First-principles data

[r2SCAN] Ba2SrNbO6 (space group C2/m): plasma frequency = 0.93 eV, rms Fermi velocity = 0.92 ×10⁵ m/s, resistivity times mean free path = 57.3 ×10⁻¹⁶ Ω m², lowest plasma frequency = 0.86 eV, highest plasma frequency = 1.03 eV, resistivity times mean free path along best axis = 48.9 ×10⁻¹⁶ Ω m²
[r2SCAN+U] WMoF6 (space group R-3): electron density of states mass = 4.2 m_e, effective density of conduction states at 300 K = 2.1e+20 per cm³, distance to the next conduction band of its spin = 0.00 eV, distance to the conduction bottom of the other spin = 0.15 eV, hole mass = 8.4 m_e, hole density of states mass = 4.7 m_e
[r2SCAN] YGa2Sn (space group P4/mmm): states at the Fermi level = 0.47 per eV per atom
[r2SCAN] Sc2HfRu3 (space group P-3m1), 99Ru Mössbauer spectrum: mean isomer shift against Ru metal = -0.11 mm/s
[r2SCAN+rVV10] Fr2TiAs2 (space group Ibam): mean Bader basin volume (Fr) = 45.2 Å³, mean Bader basin volume (Ti) = 12.0 Å³, mean Bader basin volume (As) = 43.9 Å³
[r2SCAN] Sr9Sn3O2 (space group P-3m1): electrons outside the atoms per formula unit = 0.90
[r2SCAN+U] Li5FeBr8 (space group Cmmm): Curie Weiss temperature = -16 K
[r2SCAN] BeS (space group P63mc): bulk over shear modulus = 1.39, longitudinal sound speed = 8.98 km/s, transverse sound speed = 5.44 km/s, mean sound speed = 6.01 km/s, Debye temperature = 735 K, minimum lattice thermal conductivity = 1.9 W/(m K)
[r2SCAN+rVV10] C12H11ClO4S (space group P-1): electrons per atom (filled shells, C 2p) = 2.7, band centre from the valence band top (filled shells, C 2p) = -5.26 eV, electrons per atom (filled shells, H 1s) = 0.7, band centre from the valence band top (filled shells, H 1s) = -5.71 eV, electrons per atom (filled shells, O 2p) = 4.4, band centre from the valence band top (filled shells, O 2p) = -4.23 eV
[r2SCAN+rVV10] Rb3PtP2 (space group C2/c): permittivity at 633 nm (ε1) = 6.0, permittivity at 633 nm (ε2) = 4.8
[r2SCAN] half-Heusler HfIrSb: volume = 20.8 Å³ per atom
[r2SCAN] HoCoGa5 (space group P4/mmm): elastic constant (C11) = 195 GPa, elastic constant (C12) = 39.9 GPa, elastic constant (C13) = 56.7 GPa, elastic constant (C33) = 190 GPa, elastic constant (C44) = 58.4 GPa, elastic constant (C66) = 53.9 GPa